First-principles data

| Formula | Space group | Case | Theory | Result |
|---|---|---|---|---|
| Li2GeSe2Te | Imm2 | - | r²SCAN | static ε_r 8.2 |
| LaY3Sb2Se2 | Pm, no. 6 | (100) in-plane biaxial strain of -1.5% | vdW-DF2 | mean density of states in a window of roughly ±0.2 eV centred on E_F 0.496 states/eV per atom; E(ε) − E(0) 3.763 meV per atom; average in-plane normal stress (+ tensile, − compressive) -1.327 GPa |
| BaSr3AsSe2I | Pm, no. 6 | - | PBEsol | bulk modulus 38 GPa |
| ruthenium aluminide | Pm, no. 6 | - | r2SCAN+SOC | mean density of states in a window of roughly ±0.2 eV centred on E_F 0.612 states/eV per atom |
| Sr2Ca2Ru4SiGe3 | I4mm | - | PBEsol | mean density of states in a window of roughly ±0.4 eV centred on E_F 0.455 states/eV per atom; Hill-averaged shear modulus G_H 37.99 GPa; Young's modulus E in the Hill approximation 93.50 GPa; ω_max(Γ) of the simulation cell 370.8 cm⁻¹; formation energy referenced to the P4mm phases of SrCaRu2Ge2 and SrCaRu2Si2 -3.777 meV per atom; ν_H 0.231 |
| Y3Ru2Ni | P4/mmm | +2% biaxial strain in the (110) plane, other dimensions held | TASK | mean density of states in a window of roughly ±0.2 eV centred on E_F 0.414 states/eV per atom |
| KSr2O6I | R-3, no. 148 | - | SevenNet-l3i5 (machine-learned potential) | bulk modulus 48 GPa |
| GaSn2 | C2/m, no. 12 | - | r²SCAN | V/N 24.5 Å^3/atom |